Simulation summary

When Ba2Cu2H5Br [#194] is calculated with r²SCAN+rVV10, the mean atomic volume is 18 Å3/atom.
We ran DFT-PBE on YMg2NiAl2 intermetallic [#63] and found that its mean atomic volume is 19 Å3/atom.
We ran DFT (r2SCAN) on W2Re3Be intermetallic [#194] and found that its mean atomic volume is 14 Å3/atom.
When YCoTe [F-43m] is calculated with DFT (r2SCAN), the mean atomic volume is 20 Å3/atom.